Formula & Case & Method & Remark & Result \\
\hline
atomic oxygen adsorbed as a layer on Si-terminated Mo5Si3(110) & surface cell area 1.01 nm² & optB88-vdW//rev-vdW-DF2 & not checked against measurements; the surface itself rearranges & mean formation energy per adsorbate (19.9 per nm², against O2(g)) -3.50 eV \\
overlayer of N atoms on the mixed Si/Ti termination of C54-type TiSi2(131) (axes chosen so that a < b < c) & surface cell area 1.11 nm² & RPBE//rev-vdW-DF2 & not checked against measurements; the surface itself rearranges; lies above a mixture of thinner and denser layers in rev-vdW-DF2 & mean formation energy per adsorbate (7.2 per nm², against N2(g)) -0.72 eV; mean formation energy per adsorbate (9.0 per nm², against N2(g)) -0.66 eV; mean formation energy per adsorbate (10.9 per nm², against N2(g)) -0.69 eV; mean formation energy per adsorbate (12.7 per nm², against N2(g)) -0.64 eV; mean formation energy per adsorbate (14.5 per nm², against N2(g)) -0.63 eV \\
an adlayer of Cp on W(110) & 1.14 nm² cell & RPBE//rev-vdW-DF2 & not checked against measurements & mean formation energy per adsorbate (0.9 per nm², against CH4(g) and H2(g)) 5.33 eV; mean formation energy per adsorbate (1.8 per nm², against CH4(g) and H2(g)) 5.39 eV; mean formation energy per adsorbate (3.5 per nm², against CH4(g) and H2(g)) 5.61 eV \\
an adlayer of IrCp on Ir(211) & 1.82 nm² cell & RPBE//rev-vdW-DF2 & not checked against measurements; lies above a mixture of thinner and denser layers in rev-vdW-DF2 & mean formation energy per adsorbate (3.8 per nm², against Ir(s), CH4(g) and H2(g)) 6.71 eV \\
an adlayer of atomic H on Ni/Si-terminated NiSi(111) & 1.16 nm² cell & r²SCAN+rVV10//rev-vdW-DF2 & not checked against measurements & mean formation energy per adsorbate (0.9 per nm², against H2(g)) -0.74 eV; mean formation energy per adsorbate (2.6 per nm², against H2(g)) -0.74 eV; mean formation energy per adsorbate (5.2 per nm², against H2(g)) -0.54 eV; mean formation energy per adsorbate (7.8 per nm², against H2(g)) -0.37 eV; mean formation energy per adsorbate (13.0 per nm², against H2(g)) -0.28 eV; mean formation energy per adsorbate (15.5 per nm², against H2(g)) -0.22 eV \\
an adlayer of NH2 on Al-terminated θ-CuAl2(001) & 1.46 nm² cell & optB88-vdW//rev-vdW-DF2 & not checked against measurements; the surface itself rearranges; at best metastable in rev-vdW-DF2; lies above a mixture of thinner and denser layers in rev-vdW-DF2; may be far too high, as forms that rebuild the surface were set aside & mean formation energy per adsorbate (12.3 per nm², against NH3(g) and H2(g)) -0.84 eV; mean formation energy per adsorbate (13.7 per nm², against NH3(g) and H2(g)) -0.72 eV \\
an adlayer of atomic O on Si-terminated IrSi(011) (axes b < a < c) & 1.57 nm² cell & optB88-vdW//rev-vdW-DF2 & not checked against measurements & mean formation energy per adsorbate (0.6 per nm², against O2(g)) -2.31 eV \\
CHC adlayer on the Al-terminated Al3Ta (110) facet & surface cell area 1.4 nm² & r²SCAN+rVV10//rev-vdW-DF2 & not checked against measurements; the surface itself rearranges; lies above a mixture of thinner and denser layers in rev-vdW-DF2 & mean formation energy per adsorbate (5.7 per nm², against CH4(g) and H2(g)) 3.54 eV \\
CH3C adlayer on the Si-terminated NiSi2 (111) facet & surface cell area 1.15 nm² & rev-vdW-DF2 & not checked against measurements; the surface itself rearranges & mean formation energy per adsorbate (4.3 per nm², against CH4(g) and H2(g)) 2.34 eV; mean formation energy per adsorbate (5.2 per nm², against CH4(g) and H2(g)) 2.32 eV; mean formation energy per adsorbate (6.1 per nm², against CH4(g) and H2(g)) 2.31 eV; mean formation energy per adsorbate (6.9 per nm², against CH4(g) and H2(g)) 2.36 eV; mean formation energy per adsorbate (7.8 per nm², against CH4(g) and H2(g)) 2.43 eV; mean formation energy per adsorbate (8.7 per nm², against CH4(g) and H2(g)) 2.55 eV \\
NH(ads) on Ni(111) & surface cell area 0.85 nm² & optB88-vdW//rev-vdW-DF2 & not checked against measurements; the surface itself rearranges & mean formation energy per adsorbate (11.8 per nm², against NH3(g) and H2(g)) 0.31 eV; mean formation energy per adsorbate (13.0 per nm², against NH3(g) and H2(g)) 0.50 eV; mean formation energy per adsorbate (14.2 per nm², against NH3(g) and H2(g)) 0.66 eV \\
adlayer of RhCp on Si-terminated MnP-type RhSi(011) (axes b < a < c) & surface cell area 1.58 nm² & optB88-vdW//rev-vdW-DF2 & not checked against measurements & mean formation energy per adsorbate (0.6 per nm², against Rh(s), CH4(g) and H2(g)) 4.45 eV; mean formation energy per adsorbate (1.3 per nm², against Rh(s), CH4(g) and H2(g)) 4.42 eV; mean formation energy per adsorbate (1.9 per nm², against Rh(s), CH4(g) and H2(g)) 4.39 eV; mean formation energy per adsorbate (2.5 per nm², against Rh(s), CH4(g) and H2(g)) 4.35 eV; mean formation energy per adsorbate (3.2 per nm², against Rh(s), CH4(g) and H2(g)) 4.61 eV; mean formation energy per adsorbate (3.8 per nm², against Rh(s), CH4(g) and H2(g)) 4.89 eV \\
SiCl(ads) on Co(0001) & surface cell area 0.85 nm² & RPBE//rev-vdW-DF2 & not checked against measurements & mean formation energy per adsorbate (1.2 per nm², against SiH4(g), HCl(g) and H2(g)) -1.40 eV; mean formation energy per adsorbate (4.7 per nm², against SiH4(g), HCl(g) and H2(g)) -1.41 eV; mean formation energy per adsorbate (5.9 per nm², against SiH4(g), HCl(g) and H2(g)) -1.37 eV; mean formation energy per adsorbate (7.1 per nm², against SiH4(g), HCl(g) and H2(g)) -1.34 eV; mean formation energy per adsorbate (9.4 per nm², against SiH4(g), HCl(g) and H2(g)) -1.05 eV; mean formation energy per adsorbate (10.6 per nm², against SiH4(g), HCl(g) and H2(g)) -0.88 eV \\